Computed values

clean (0001) surface of ruthenium, reaction HfCpCl3 → C5H4Cl3Hf* + H* (by C-H scission; HfCpCl3 = trichloro(cyclopentadienyl)hafnium) at a full inhibitor layer of butanethiol (bound by BuSH → C4H9S* + ½ H2; 5.7 per nm²), less one molecule per cell,, 1.57 nm² periodic slab model / r2SCAN+rVV10 (remark: not checked against measurements) / ΔE<sub>rxn</sub> (separated reactants → adsorbed products): 0.24 eV